{"formula": "a-InGaZnO₄ model prepared by cooling at 270 K/ps", "case": "Ga atom (bonded to 4 O; to 5 O without the defect; 2.31 Å from the defect) at an O vacancy with one H 3.0 Å away (charge -1; as H on metal; the missing O was bonded to 1 In, 1 Ga and 1 Zn; the metals nearest to the vacant site are Zn at 1.6 Å, In at 2.0 Å, Ga at 2.5 Å, Zn at 3.1 Å and Zn at 3.5 Å)", "xc": "r2SCAN", "remark": "such values missed their lab check; a learned potential made the glass; it may ionize in a larger cell; metals trap two of the electrons, and in HSE06 such forms are almost never as stable as charge +1; includes a lasting rearrangement of the glass", "⁷¹Ga NMR quadrupolar coupling parameter C_Q [MHz]": 25.8, "quadrupole asymmetry parameter η": 0.53}
{"formula": "gaseous VOCl3", "case": "name: trichlorooxovanadium", "xc": "binary-encounter-Bethe (BEB) theory on G0W0 levels//ωB97X-D3(BJ)", "remark": "not checked against measurements", "12 eV total electron ionisation (EI) cross-section [Å²]": 0.00214, "15 eV total electron ionisation (EI) cross-section [Å²]": 1.40, "20 eV total electron ionisation (EI) cross-section [Å²]": 4.89, "30 eV total electron ionisation (EI) cross-section [Å²]": 9.51, "50 eV total electron ionisation (EI) cross-section [Å²]": 13.4, "70 eV total electron ionisation (EI) cross-section [Å²]": 14.3}
{"formula": "rearranged, fluorinated (-111) surface of monoclinic HfO₂ with fluorine on it, after adsorbing 0.8 molecules of HF per square nanometer", "case": "reaction HF(g) → HF(surface, split or whole), 1.31 nm² cell", "xc": "RPBE//r2SCAN+rVV10", "remark": "not checked against measurements; a rebuilt layer, which a real surface needn't reach", "mean energy of reaction for building up this coverage from zero [eV]": -0.44}
{"formula": "pristine GaAs (110) facet", "case": "Hf atom (bonded to 3 N and 5 C) of intact adsorbed HfCp(NMe2)3, coverage 0.74 per nm²", "xc": "HSE06 ΔSCF on r2SCAN+rVV10 geometries", "remark": "not checked against measurements; less sure for a transition metal in a compound", "shift in Hf 4f7/2 binding energy from that of Hf bound to 3 N and 5 C in tris(dimethylamido)cyclopentadienylhafnium vapour [eV]": 0.60}
{"formula": "pristine tetragonal SrTiO₃(001) with SrO termination", "case": "etch step PF3(g) → F (on 3 Sr and 1 Ti) + PF2 (on 1 O and 2 Sr), with the surface's Ti-O, Sr-O and Sr-O parted (PF3 breaking its P-F bond), 1.21 nm² cell", "xc": "HSE06-D3(BJ)//r2SCAN+rVV10", "remark": "not checked against measurements; the path starts from an adduct; the saddle covers only a later part of the step; the saddle covers only part of the step; the saddle may be that of another motion", "reverse reaction barrier [eV]": 0.27}
{"formula": "amorphous indium-gallium oxide (2:1 In:Ga)", "case": "O atom (bonded to 3 In; 2.82 Å from the defect) at an O vacancy holding one H (charge -1; as H on metal; the missing O was bonded to 2 In and 1 Ga; nearest metals In at 1.9 Å, In at 2.0 Å, Ga at 2.8 Å, In at 3.4 Å and In at 3.4 Å)", "xc": "HSE06 on r2SCAN geometries", "remark": "such values missed their lab check; a learned potential made the glass; it may ionize in a larger cell; metals trap two of the electrons, and in HSE06 such forms are almost never as stable as charge +1; includes a lasting rearrangement of the glass", "¹⁷O quadrupole coupling constant (C_Q) [MHz]": 3.11}
{"formula": "Ru(dmbd)(CO)₃(ads) → Ru(CH₃C(CH₂)C(CH₂)CH₂)(CO)₃(ads) + H(ads) on Ru(10-15) bearing 5.9 CO per square nanometre", "case": "1.69 nm² cell, dmbd: 2,3-dimethylbutadiene", "xc": "r2SCAN+rVV10//rev-vdW-DF2", "remark": "the same calculation in rev-vdW-DF2 missed its lab check on clean surfaces' barriers; any barrier to entering the layer is left out", "Ea,app (from the gas-phase reactant) [eV]": -4.84}
{"formula": "cubic In₂O₃", "case": "C_{O}, net spin 1 μB at charge +3 and 0 μB at charge +2", "xc": "r2SCAN", "remark": "it has rearranged away from the named sites; a lower state was found; one charge is never the lowest (negative U); the host also self-traps holes; such barriers missed their lab check, and real ones can be far lower", "classical hole trapping barrier from configuration-coordinate potential energy curves, defect charge +2 before capture [eV]": 0.00}
{"formula": "monoclinic ZrO2", "sg": "P21/c", "case": "Ge on Zr's site next to Ta on Zr's site, charge +1, atom: O with 1 Ge at 1.93 Å, 1 Ta at 2.11 Å and 1 Zr at 2.22 Å, 1.9 Å from the defect", "xc": "r2SCAN ΔSCF", "remark": "such values missed their lab check", "O 1s core-level shift relative to the same site in the perfect crystal [eV]": 0.58, "O 1s XPS chemical shift vs. the mean of all oxygen sites in the defect-free crystal [eV]": 0.35, "initial-state component of the oxygen 1s XPS chemical shift, referenced to the same crystallographic site in the defect-free host [eV]": 0.65, "ΔEB(O 1s) due to final-state effects (vs. the same site in the pristine host) [eV]": -0.07}
{"formula": "a shorted capacitor of polar (Pca21) ZrO2 (001) between Mo(110) electrodes", "case": "8 cation planes thick, bcc Mo strained to fit the film, abrupt single-domain model, polarization counted from cubic fluorite, with 1/2 O removed for each outermost cation at its top interface, polarized toward the top interface, planes counted from the interface that the polarization points away from", "xc": "r2SCAN+rVV10", "remark": "not checked against measurements", "average Bader charge of the cations in cation plane 7 [e]": 2.67, "average Bader charge of the cations in cation plane 8 [e]": 2.07}
{"formula": "amorphous indium-zinc oxide (5:1 In:Zn)", "case": "O atom (neighbours Zn at 2.06 Å (which has 5 O), In at 2.07 Å (5 O), In at 2.13 Å (5 O), In at 2.52 Å (4 O); 3.06 Å from the defect) at an O vacancy holding one H (charge -1; as H on metal; the missing O was bonded to 4 In; nearest metals In at 1.9 Å, In at 2.0 Å, In at 2.3 Å, In at 2.9 Å and Zn at 3.7 Å)", "xc": "HSE06 ΔSCF on r2SCAN geometries", "remark": "not checked against measurements; a learned potential made the glass; it may ionize in a larger cell; metals trap two of the electrons, and in HSE06 such forms are almost never as stable as charge +1; without the cell's charged background, about 0.2 eV higher per unit of positive charge", "O 1s core-level binding energy shift relative to the O average in the defect-free film [eV]": -0.43}
{"formula": "bare Ge(001)-2×1", "case": "gain peak (mostly the antisymmetric Ge-H stretch of GeH3 bonded to Ge) in the infrared difference spectrum (after less before, reacting groups only, field normal to the surface, 20 cm-1 line width) of the step GeH4(g) → GeH3* + H* (at the two atoms of one dimer (bare Ge and bare Ge)), 2.6 nm² cell", "xc": "r2SCAN+rVV10", "remark": "not checked against measurements; the product may have lower forms", "integrated absorption intensity A gained per cell, as for one IR line of equal height [km/mol]": 16}
{"formula": "reaction MoBr₄(g) + SiH₃N(CH₃)₂(g) → Mo(N(CH₃)₂)Br₃(g) + SiH₃Br(g) (ligand exchange)", "xc": "PBE0-D3(BJ)//ωB97X-D3(BJ)", "remark": "not checked against measurements", "enthalpy of reaction at 298 K [kJ mol⁻¹]": -24.3}
{"formula": "TaN", "sg": "P-6m2", "case": "S migration by the interstitial mechanism, at rest S takes a site of N and pushes that atom out", "xc": "r2SCAN", "remark": "not checked against measurements; the small cell strains the interstitial, raising its energy; the small cell strains the saddle, raising its energy; a lower path may have been missed", "diffusion barrier in the (001) plane without zero-point correction [eV]": 4.94, "ZPE-corrected diffusion barrier in the (001) plane [eV]": 4.92}
{"formula": "freestanding ZnO thin film with (100) surfaces and 8 cation layers derived from the Fm-3m rocksalt structure", "case": "2×2 cell, with 2 H2O taken up on each face per 36 Å² cell", "xc": "r2SCAN+rVV10", "remark": "not checked against measurements; sensitive to the arrangement of H", "absolute value of the vacuum-level discontinuity across the film [eV]": 0.01, "ΔIP vs. bare film (bulk VBM reference, mean of both surfaces) [eV]": -0.14}
{"formula": "zinc-blende SiC", "case": "Cᵢ, net spin 0 μB at charge +2 and 1 μB at charge +1", "xc": "HISS", "remark": "the carrier changes its orbital on the way; from an extrapolated curve; such barriers missed their lab check, and real ones can be far lower", "classical electron trapping barrier from configuration-coordinate potential energy curves, defect charge +2 before capture [eV]": 0.28}
{"formula": "bare α-Al₂O₃(0001) treated so that O is replaced by 2 Cl (2.9 per nm²)", "case": "recoil ejection of AlCl from the surface, kick along the outward normal to the group fragment of 1 Al and 1 Cl as a whole with ligands that it shared with its neighbours, which has 3 Al-O and 1 Cl-Al bonds to the surface and whose Al lies 2.31 Å below the highest atom, 1.37 nm² cell at 0 K, one trajectory after a recoil of 22.56 eV", "xc": "r2SCAN molecular dynamics", "rise of the fragment of 1 Al and 1 Cl (at 6.5 fs) [Å]": 0.53, "rise of the fragment of 1 Al and 1 Cl (at 13.23 fs) [Å]": 1.04, "rise of the fragment of 1 Al and 1 Cl (at 20.39 fs) [Å]": 1.52, "rise of the fragment of 1 Al and 1 Cl (at 29.53 fs) [Å]": 2.05, "rise of the fragment of 1 Al and 1 Cl (at 39.61 fs) [Å]": 2.56, "rise of the fragment of 1 Al and 1 Cl (at 50.59 fs) [Å]": 3.07}
{"formula": "amorphous mixed oxide of indium, gallium and zinc in the atomic proportions 3:1:1", "case": "In atom (bonded to 6 O; 3.69 Å from the defect) at interstitial H (charge -1; as a hydroxyl; nearest metals In at 2.4 Å, In at 2.7 Å, In at 2.7 Å, In at 3.0 Å and Ga at 3.2 Å)", "xc": "r2SCAN", "remark": "not checked against measurements; a learned potential made the glass; the structure isn't a minimum in HSE06; it may ionize in a larger cell; metals trap two of the electrons, and in HSE06 such forms are almost never as stable as charge +1; without the cell's charged background, about 0.2 eV higher per unit of positive charge; with the core hole its sign may differ", "initial-state In 1s binding energy relative to the average for indium in the defect-free film [eV]": -0.09, "initial-state chemical shift of the In 1s XPS binding energy from the same atom's defect-free value [eV]": 0.14}
{"formula": "amorphous mixed oxide of indium, gallium and zinc in the atomic proportions 3:2:1", "case": "O atom (neighbours Ga at 1.83 Å (which has 4 O), Zn at 1.86 Å (4 O), In at 2.17 Å (6 O); 2.95 Å from the defect) at an O vacancy (charge 0; the missing O was bonded to 2 In and 1 Zn; nearest metals In at 1.6 Å, In at 2.3 Å, Ga at 2.8 Å, Zn at 2.9 Å and Ga at 3.4 Å)", "xc": "r2SCAN with a full core hole", "remark": "such values missed their lab check; a learned potential made the glass", "O K-edge absorption onset shift relative to the same atom without the defect [eV]": 0.11, "O K-edge absorption centroid shift relative to the same atom without the defect [eV]": 0.19}
{"formula": "ZrSiO4", "sg": "I41/amd", "case": "P on Si's site next to P on Si's site, charge 0, Cs symmetry, local vibrational mode: the only one", "xc": "HSE06 at r2SCAN's lattice", "remark": "its lab check passed, but had no case like this; the structure may be metastable in r2SCAN; may lie within the host's longitudinal optical band", "harmonic vibrational frequency [1/cm]": 1134}
{"formula": "HCl adsorbed on Al-terminated γ-TiAl(110) precovered with 11.0 Cl per nm²", "case": "1.37 nm² cell", "xc": "rev-vdW-DF2", "remark": "the surface itself rearranges; the layer rearranges into a lower form than its reference; may include a further rebuilding of the surface; the layer is metastable", "adsorbate Cl–H bond length [angstrom]": 1.30}
{"formula": "a 6-atom Re cluster on Mo(110)", "case": "unreacted with the surface", "xc": "RPBE", "remark": "the same calculation in r2SCAN+rVV10 missed its lab check", "energy of the non-flat (heaped or upright) geometry referenced to the flat-lying geometry [eV]": 0.74}
{"formula": "Al(CH₃)F₂ adsorbate on Ni₂Al₃(10-11), Al-terminated", "xc": "detailed balance with unit sticking on RPBE//rev-vdW-DF2", "remark": "the same calculation in rev-vdW-DF2 missed its lab check on binding energies", "log10 of the thermal desorption rate constant k_des in s⁻¹ at 200 °C": -0.6, "log10 of the thermal desorption rate constant k_des in s⁻¹ at 300 °C": 2.5, "log10 of the thermal desorption rate constant k_des in s⁻¹ at 400 °C": 4.7}
{"formula": "O-vacancy defect in an a-In-Y-O film composition of In:Y = 5:1 (atomic)", "xc": "HSE06", "remark": "a learned potential made the glass; not checked against measurements", "site-to-site spread (SD) of the lowest single-jump vacancy barrier, q = +2 [eV]": 0.39}